| formula | space group | system | theory | remark | result |
|---|---|---|---|---|---|
| LaWO5 | P2_1/c | - | r2SCAN+rVV10 | - | volume 12.9 Å³ per atom |
| Cu3Ga5P2Se6 | I-43m | (100) facet | r2SCAN+rVV10 | - | surface energy 0.84 J/m² |
| VPd2 | Cmcm | - | r2SCAN | - | formation energy -0.30 eV per atom |
| Mn2Fe3Ge3 | Cmcm | - | r2SCAN | the magnetic order is undecided | net magnetic moment 1.67 μB per atom |